First-principles data

Crystal  Symmetry  Theory  Remark  Formation energy referenced to the C2/m phases of Ba<sub>2</sub>Li<sub>2</sub>HfS<sub>5</sub> and Ba<sub>2</sub>Ag<sub>2</sub>HfS<sub>5</sub> [meV per atom]
triclinic Ag<sub>3</sub>Ba<sub>4</sub>Hf<sub>2</sub>LiS<sub>10</sub>  P1  PBE0  doubtful: it includes the strain energy of another functional's geometry  -0.561